Simulation summary

$\mathrm{Sb_{Mo}}$ in scheelite-type BaMoO$_4$ (substituted fraction x = 1/8) was studied in r²SCAN, where its lattice parameter a equals 5.636 angstrom, its c equals 12.72 angstrom, its ⟨d$_{NN}$⟩ (dopant site, 4-fold coordination) equals 1.883 angstrom and its change in average atomic volume equals 0.458 %.

Within r²SCAN, Mn substituting for Fe in Hf2FeIr [Fm-3m] (1 in 8) is found to have a lattice parameter a of 6.426 angstrom, a ⟨d$_{NN}$⟩ (dopant site, 8-fold coordination) of 2.779 angstrom and a change in average atomic volume of -0.188 %.

Within r²SCAN, $\mathrm{Al_{Si}}$ in TiNi$_2$Si$_2$ [I4/mmm, #139] (5.56% Al doping) is found to have a lattice parameter a of 3.594 angstrom, a c of 9.909 angstrom, a ⟨d$_{NN}$⟩ (dopant site, 5-fold coordination) of 2.301 angstrom and a change in average atomic volume of 0.562 %.

Within r2SCAN+rVV10, Hf$_3$Sn$_2$S$_5$Se$_5$ [P3m1, #156] is found to have a lattice parameter a of 3.711 angstrom and a c of 30.38 angstrom.

Within r²SCAN, Cd5Zn2Se7 [Cm] is found to have a lattice parameter a of 7.330 angstrom, a lattice constant b of 4.232 angstrom and a c of 24.53 angstrom.

Within r²SCAN, Sc$_2$IrBiO$_8$ [Cmmm, #65] (remark: not the ground state) is found to have a lattice parameter a of 6.673 angstrom, a lattice constant b of 6.835 angstrom and a c of 6.431 angstrom.

$\mathrm{Co_{Mn}}$ in τ-MnAl [P4/mmm, #123] (substituted fraction x = 1/16) was studied in r²SCAN (remark: doubtful), where its lattice parameter a equals 2.741 angstrom, its c equals 3.534 angstrom, its ⟨d$_{NN}$⟩ (dopant site, 12-fold coordination) equals 2.639 angstrom and its change in average atomic volume equals -0.350 %.

Ni$_2$AuCuSn$_4$ [P-3m1, #164] was studied in r²SCAN, where its lattice parameter a equals 4.068 angstrom, its c equals 10.39 angstrom, its theoretical density equals 9.512 g/cm^3, its average nearest-neighbor distance ⟨d$_{NN}$⟩ equals 2.583 angstrom and its shortest nearest-neighbor distance equals 2.507 angstrom.